Compound  Space group  Theory  Remark  Result
Al4Si4TeS3  No. 6  r2SCAN+rVV10  -  hole effective mass mh* harmonically averaged over directions 0.307 m_0; maximum zone-centre phonon frequency ω_max of the modelled cell 511.0 cm⁻¹; alloy formation enthalpy from the R-3m parent compounds AlSiTe and AlSiS 11.72 meV/atom
ordered Al1.5Ga0.5Se3  No. 8  DFT (PBEsol)  -  hole effective mass mh* harmonically averaged over directions 0.471 m_0; VRH shear modulus G 15.02 GPa; VRH Young's modulus 37.68 GPa; maximum zone-centre phonon frequency ω_max of the modelled cell 440.8 cm⁻¹; alloy formation enthalpy from the I41md parent compounds Ga2Se3 and Al2Se3 1.367 meV/atom; Hill-averaged Poisson ratio 0.255
magnesium indium tin nitride (MgIn2SnN4)  No. 121  r2SCAN+D3(BJ)-ATM  -  hole effective mass mh* harmonically averaged over directions 0.239 m_0
K2Li2MgZnTe4  No. 8  vdW-DF-C09  -  hole effective mass mh* harmonically averaged over directions 0.531 m_0; alloy formation enthalpy from the P3m1 parent compounds KLiZnTe2 and KLiMgTe2 3.011 meV/atom
CaO3  Aea2  DFT (PBEsol)  -  hole effective mass mh* harmonically averaged over directions 1.928 m_0; VRH shear modulus G 26.74 GPa; VRH Young's modulus 71.96 GPa; Hill-averaged Poisson ratio 0.346; longitudinal sound velocity vl (polycrystalline) 6.079 km/s
scandium indium gallium nitride (ScInGaN3)  No. 156  DFT (PBEsol)  -  hole effective mass mh* harmonically averaged over directions 0.650 m_0; VRH shear modulus G 105.0 GPa; VRH Young's modulus 268.6 GPa; stiffness matrix element C11 374.4 GPa; stiffness matrix element C12 140.1 GPa
SrSiTeO6  No. 188  r2SCAN+D3(BJ)-ATM  -  hole effective mass mh* harmonically averaged over directions 2.368 m_0
In2Al2PSb3  No. 115  DFT (PBEsol)  -  hole effective mass mh* harmonically averaged over directions 0.103 m_0; VRH shear modulus G 27.15 GPa; VRH Young's modulus 69.62 GPa; stiffness matrix element C11 95.31 GPa; stiffness matrix element C12 23.67 GPa
MgGeP2O8  No. 12  SCAN+rVV10  doubtful  hole effective mass mh* harmonically averaged over directions 1.829 m_0
sodium bismuth fluoride (NaBiF6)  No. 148  DFT-LDA  doubtful  hole effective mass mh* harmonically averaged over directions 6.116 m_0
Tl3SO4F  No. 215  mBJ  -  hole effective mass mh* harmonically averaged over directions 1.237 m_0
GaAlTe2  P-6m2  r2SCAN+D3(BJ)  -  hole effective mass mh* harmonically averaged over directions 0.313 m_0